Calculated properties

According to r²SCAN, tetragonal NaBiCu2F8 (space group I422, tetragonal) has a maximum on-site magnetic moment of 0.76 μB, a spontaneous magnetization of 0.00 T and an energy of the lowest non-ferromagnetic order relative to the ferromagnetic state of -2 meV per magnetic atom.

According to r²SCAN, hexagonal GdCuAl (space group P-62m, hexagonal) has a maximum on-site magnetic moment of 7.19 μB, a spontaneous magnetization of 1.55 T and an abs(P(EF)) of 4 %. Experimentally, it has a saturation moment per atom of 2.33 μB (Fe2P type, printed per rare-earth atom).

According to r2SCAN+U+rVV10, monoclinic PdV2Br4Cl2 (space group C2/m, monoclinic) has a maximum on-site magnetic moment of 2.47 μB and a spontaneous magnetization of 0.00 T.

According to r²SCAN, tetragonal CsMg2Mn2As3 (space group P4mm, tetragonal) has a maximum on-site magnetic moment of 4.08 μB, a spontaneous magnetization of 0.00 T and an energy of the lowest non-ferromagnetic order relative to the ferromagnetic state of -330 meV per magnetic atom.

At the r²SCAN level, trigonal PdTiF6 (space group P312, trigonal) shows a maximum on-site magnetic moment of 1.45 μB, a spontaneous magnetization of 0.00 T and an energy of the lowest non-ferromagnetic order relative to the ferromagnetic state of -3.4 meV per magnetic atom.

At the r2SCAN+U level, rhombohedral Sr3Mn2O8 (space group R-3m, rhombohedral) shows a maximum on-site magnetic moment of 1.52 μB, a spontaneous magnetization of 0.00 T and an energy of the lowest non-ferromagnetic order relative to the ferromagnetic state of -4 meV per magnetic atom.

According to r²SCAN, orthorhombic MnFe2Se4 (space group I222, orthorhombic) has a maximum on-site magnetic moment of 4.08 μB, a spontaneous magnetization of 0.00 T and an energy of the lowest non-ferromagnetic order relative to the ferromagnetic state of -318 meV per magnetic atom.

At the r²SCAN level, cubic Co8N (space group Fm-3m, cubic) shows a maximum on-site magnetic moment of 2.12 μB, a spontaneous magnetization of 1.70 T, an abs(P(EF)) of 68 % and an energy of the lowest non-ferromagnetic order relative to the ferromagnetic state of 63 meV per magnetic atom.

According to r2SCAN+rVV10, triclinic Sr3Co2O5(OH)2·2H2O (space group P1, triclinic) has a maximum on-site magnetic moment of 2.62 μB, a spontaneous magnetization of 0.00 T and an energy of the lowest non-ferromagnetic order relative to the ferromagnetic state of -187 meV per magnetic atom.

According to r²SCAN, cubic Sr4Cu3IrO12 (space group Im-3m, cubic) has a maximum on-site magnetic moment of 1.10 μB, a spontaneous magnetization of 0.00 T, an abs(P(EF)) of 0.0 % and an energy of the lowest non-ferromagnetic order relative to the ferromagnetic state of -11 meV per magnetic atom.

According to r²SCAN, BaLaMn2O6 (space group R32) has a maximum on-site magnetic moment of 3.01 μB, a spontaneous magnetization of 0.69 T, an abs(P(EF)) of 100 % and an energy of the lowest non-ferromagnetic order relative to the ferromagnetic state of 21.4 meV per magnetic atom. Experimentally, BaLaMn2O6 (A-site ordered perovskite, tetragonal, P4/mmm) has a saturation moment per atom of 0.6 μB (in 5 T field, magnetization).

According to r²SCAN, tetragonal Hf4CoNi (space group I422, tetragonal) has a maximum on-site magnetic moment of 0.82 μB, a spontaneous magnetization of 0.12 T, an abs(P(EF)) of 28 % and an energy of the lowest non-ferromagnetic order relative to the ferromagnetic state of 4 meV per magnetic atom.